The etch step (*O)SiF3 + CF2(g) → SiF3-CF2-*O (CF2 inserting into the Si-O back bond; once the site has reacted with 2 HF) on (101) face of low cristobalite (SiO2) bearing 4.9 F atoms per nm² (1.63 nm² cell) was studied in r2SCAN+rVV10 (remark: charges from the smooth valence density), where its transition-state Bader charge summed over all atoms of the incoming gas equals -0.11 e and its Σq_Bader (gas-derived atoms, products adsorbed) equals -0.11 e. The etch step (*N)2(*NH)Si(OCH3) + HF(g) → (*N)2SiF(OCH3)···*NH2 (HF adding across the Si-N back bond (to *NH)) on β-Si3N4(0001) surface with 6.0 NH2 groups and 6.0 NH groups per nm² (1.50 nm² cell) was studied in r2SCAN+rVV10 (remark: charges from the smooth valence density), where its transition-state Bader charge summed over all atoms of the incoming gas equals -0.30 e and its Σq_Bader (gas-derived atoms, products adsorbed) equals -0.36 e.